Simulation summary

[r2SCAN meta-GGA] barium bismuth oxide (BaBiO₃) in R3̄, No. 148: mean Bader charge (Ba) = 1.59 e, mean Bader charge (Bi) = 2.15 e, mean Bader charge (O) = -1.25 e